Calculated properties

DFT-PBE predicts that Ni2TiTe2 (P-3m1, trigonal) has a ΔHf of -0.47 eV/atom.

DFT-r2SCAN predicts that KSrCu2P2 (P-3m1, trigonal) has a ΔHf of -0.68 eV/atom.